DFT results

Calculations on MgAg2GeSe4 [Pc] with r2SCAN+rVV10 yield a volume of 25.4 Å³/atom. With HSE, we obtain for AgCaPO4 [Cmcm] a theoretical least direct gap of 4.77 eV and a theoretical band gap with spin-orbit coupling of 3.76 eV.